- amorphous HfO2 film with Ti3AlC(001) top and bottom electrodes, Al atom (bonded to 1 O at 1.85 Å and 6 Ti at 2.73 to 2.85 Å; bonded to the added O; 0.3 Å into the electrode from the electrode's outer plane) at interstitial O (1.2 Å outside the electrode's outer plane) in a stack: PBEsol ΔSCF on r²SCAN geometries (remark: atoms' shifts narrowly missed their lab check; one small model of the interface; includes a wider rearrangement of the stack; the stack's own moments are left out) Al 2p CEBE (zero at EF, scale calibrated to one measured line) 72.52 eV